Computed values

Within LAK on r2SCAN geometries, InAs (F-43m) at 6.25% Ge occupancy of the As site (1.1×10²¹ Ge atoms per cm³) (neutral dopants in a periodic supercell, lattice constants fixed at the undoped r2SCAN+rVV10 values, without SOC) (remark: not checked against measurements) is found to have a band velocity renormalization v/v_undoped at the Fermi surface (corrected for Brillouin-zone folding) of 1.04, a spectral weight of the unfolded band at the Fermi surface of 72 %, a relative Ge weight in the band's Fermi-surface states of 14 % and a replaced-atom character of the undoped band at the Fermi surface of 4.5 %.
SiGe (F-43m) at a substitutional In doping level of 7.3×10²⁰ cm⁻³ (Si-site dopant fraction x = 3.12%) (chemically ordered alloy, periodic neutral impurities, r2SCAN lattice of the undoped host, spin-orbit coupling neglected) was studied in r2SCAN meta-GGA (remark: not checked against measurements), where its band velocity renormalization v/v_undoped at the Fermi surface (corrected for Brillouin-zone folding) equals 0.97, its spectral weight of the unfolded band at the Fermi surface equals 78 %, its relative In weight in the band's Fermi-surface states equals 7.0 % and its replaced-atom character of the undoped band at the Fermi surface equals 1.3 %.
Within HSE06 on r2SCAN+rVV10 geometries, 2H-WSe2 (P63/mmc) with Ta on 12.5% of the W sites (2.0×10²¹ cm⁻³) (bulk layered crystal, periodic array of neutral dopants, at the undoped r2SCAN+rVV10 lattice, no spin-orbit coupling) (remark: not checked against measurements) is found to have a band velocity renormalization v/v_undoped at the Fermi surface (corrected for Brillouin-zone folding) of 1.06, a spectral weight of the unfolded band at the Fermi surface of 84 %, a relative Ta weight in the band's Fermi-surface states of 12 % and a replaced-atom character of the undoped band at the Fermi surface of 9.4 %.
2H-WS2 (P63/mmc) with P on 2.08% of the S sites (7.7×10²⁰ cm⁻³) (bulk layered crystal, periodic array of neutral dopants, at the undoped r2SCAN+rVV10 lattice, no spin-orbit coupling) was studied in LAK on r2SCAN+rVV10 geometries (remark: not checked against measurements), where its band velocity renormalization v/v_undoped at the Fermi surface (corrected for Brillouin-zone folding) equals 0.97, its spectral weight of the unfolded band at the Fermi surface equals 86 %, its relative P weight in the band's Fermi-surface states equals 5.5 % and its replaced-atom character of the undoped band at the Fermi surface equals 0.7 %.
Within TASK on r2SCAN geometries, GaN (P63mc) with Si on 2.78% of the Ga sites (1.2×10²¹ cm⁻³) (periodic array of neutral dopants, at the undoped r2SCAN lattice, no spin-orbit coupling) (remark: not checked against measurements) is found to have a band velocity renormalization v/v_undoped at the Fermi surface (corrected for Brillouin-zone folding) of 0.99, a spectral weight of the unfolded band at the Fermi surface of 98 %, a relative Si weight in the band's Fermi-surface states of 0.7 % and a replaced-atom character of the undoped band at the Fermi surface of 1.0 %.
InGaZnO4 (R3m) with Al on 25% of the Zn sites (3.1×10²¹ cm⁻³) (crystal with Ga and Zn in separate layers, periodic array of neutral dopants, at the undoped r2SCAN lattice, no spin-orbit coupling) was studied in TASK on r2SCAN geometries (remark: not checked against measurements), where its band velocity renormalization v/v_undoped at the Fermi surface (corrected for Brillouin-zone folding) equals 1, its spectral weight of the unfolded band at the Fermi surface equals 97 %, its relative Al weight in the band's Fermi-surface states equals 0.8 % and its replaced-atom character of the undoped band at the Fermi surface equals 1.9 %.
Within r2SCAN meta-GGA, In-substituted Si3Ge (P-4m2, 2.08% of Ge atoms replaced, dopant density 2.5×10²⁰ cm⁻³) (chemically ordered alloy, periodic neutral impurities, r2SCAN lattice of the undoped host, spin-orbit coupling neglected) (remark: not checked against measurements) is found to have a band velocity renormalization v/v_undoped at the Fermi surface (corrected for Brillouin-zone folding) of 0.95, a spectral weight of the unfolded band at the Fermi surface of 83 %, a relative In weight in the band's Fermi-surface states of 4.3 % and a replaced-atom character of the undoped band at the Fermi surface of 0.7 %.
Within r2SCAN meta-GGA, the P42/mnm phase of SnO2 containing 1.7×10²¹ chlorine atoms per cm³ in place of 3.12% of its oxygen atoms (periodically repeated neutral impurities of C2v symmetry, r2SCAN lattice of the pure host, spin-orbit coupling not included) (remark: not checked against measurements; another form is close in energy, and other methods may prefer it) is found to have a band velocity renormalization v/v_undoped at the Fermi surface (corrected for Brillouin-zone folding) of 0.97, a spectral weight of the unfolded band at the Fermi surface of 96 %, a relative Cl weight in the band's Fermi-surface states of 1.9 % and a replaced-atom character of the undoped band at the Fermi surface of 1.5 %.
Within r2SCAN meta-GGA, ZnO (P63mc) with Ca on 2.78% of the Zn sites (1.2×10²¹ cm⁻³) (periodic array of neutral dopants, at the undoped r2SCAN lattice, no spin-orbit coupling) (remark: not checked against measurements) is found to have a doped-to-undoped conduction band velocity ratio at the filling level for one electron per dopant, corrected for supercell band folding of 1, a spectral weight of the unfolded conduction band at the level corresponding to one electron per dopant of 97 %, a Ca character of the conduction band at the Fermi level corresponding to one electron per dopant of 0.4 % and a pre-doping CB weight on the replaced atom at EF for 1 e⁻ per dopant of 1.2 %.
In2O3 in the Ia-3 structure with 3.12% substitution of In by Ti (9.5×10²⁰ cm⁻³) (dopants: neutral and periodic, site neighbors: 6 O, lattice: undoped r2SCAN, site symmetry: 2, SOC: off) was studied in r2SCAN meta-GGA (remark: not checked against measurements; another form is close in energy, and other methods may prefer it), where its band velocity renormalization v/v_undoped at the Fermi surface (corrected for Brillouin-zone folding) equals 0.96, its spectral weight of the unfolded band at the Fermi surface equals 96 %, its relative Ti weight in the band's Fermi-surface states equals 1.0 % and its replaced-atom character of the undoped band at the Fermi surface equals 1.7 %.
Within LAK on r2SCAN geometries, heavily carbon-doped silicon (Fd-3m, 3.12% of sites substituted, 1.5×10²¹ cm⁻³) (neutral dopants in a periodic supercell, undoped r2SCAN lattice parameters, without SOC) (remark: not checked against measurements) is found to have a doped-to-undoped conduction band velocity ratio at the filling level for one electron per dopant, corrected for supercell band folding of 0.95, a spectral weight of the unfolded conduction band at the level corresponding to one electron per dopant of 91 %, a C character of the conduction band at the Fermi level corresponding to one electron per dopant of 3.4 % and a pre-doping CB weight on the replaced atom at EF for 1 e⁻ per dopant of 3.1 %.
ZnO (space group P63mc) with 1.39% Al occupancy of the Zn sites (5.9×10²⁰ Al atoms per cm³) (neutral dopants in a periodic supercell, undoped r2SCAN lattice parameters, without SOC) was studied in LAK on r2SCAN geometries (remark: not checked against measurements), where its band velocity renormalization v/v_undoped at the Fermi surface (corrected for Brillouin-zone folding) equals 1, its spectral weight of the unfolded band at the Fermi surface equals 99 %, its relative Al weight in the band's Fermi-surface states equals 0.4 % and its replaced-atom character of the undoped band at the Fermi surface equals 0.7 %.
Within TASK on r2SCAN geometries, GaN (space group P63mc) with 2.08% Cd occupancy of the Ga sites (9.2×10²⁰ Cd atoms per cm³) (neutral dopants in a periodic supercell, undoped r2SCAN lattice parameters, without SOC) (remark: not checked against measurements; the mass is rough, as the band is strongly mixed) is found to have a band velocity renormalization v/v_undoped at the Fermi surface (corrected for Brillouin-zone folding) of 0.77.
germanium (space group Fd-3m) substitutionally doped with bismuth to 3.4×10²⁰ atoms/cm³ (0.781 atomic percent) (periodically repeated neutral dopants, lattice constants fixed at the undoped r2SCAN values, no SOC, L-point conduction band edge) was studied in TASK on r2SCAN geometries (remark: not checked against measurements), where its band velocity renormalization v/v_undoped at the Fermi surface (corrected for Brillouin-zone folding) equals 0.95, its spectral weight of the unfolded band at the Fermi surface equals 94 %, its relative Bi weight in the band's Fermi-surface states equals 5.6 % and its replaced-atom character of the undoped band at the Fermi surface equals 0.8 %.
ZnO (space group P63mc) with 2.08% Mo occupancy of the Zn sites (8.8×10²⁰ Mo atoms per cm³) (neutral dopants in a periodic supercell, undoped r2SCAN lattice parameters, without SOC) was studied in LAK on r2SCAN geometries (remark: not checked against measurements), where its band velocity renormalization v/v_undoped at the Fermi surface (corrected for Brillouin-zone folding) equals 0.96, its spectral weight of the unfolded band at the Fermi surface equals 95 %, its relative Mo weight in the band's Fermi-surface states equals 1.9 % and its replaced-atom character of the undoped band at the Fermi surface equals 0.9 %.
the P42/mnm phase of SnO2 containing 1.7×10²¹ silicon atoms per cm³ in place of 6.25% of its tin atoms (neutral dopants in a periodic supercell, undoped r2SCAN lattice parameters, without SOC) was studied in HSE06 on r2SCAN geometries (remark: not checked against measurements), where its doped-to-undoped conduction band velocity ratio at the filling level for one electron per dopant, corrected for supercell band folding equals 0.99, its spectral weight of the unfolded conduction band at the level corresponding to one electron per dopant equals 97 %, its Si character of the conduction band at the Fermi level corresponding to one electron per dopant equals 1.2 % and its pre-doping CB weight on the replaced atom at EF for 1 e⁻ per dopant equals 3.3 %.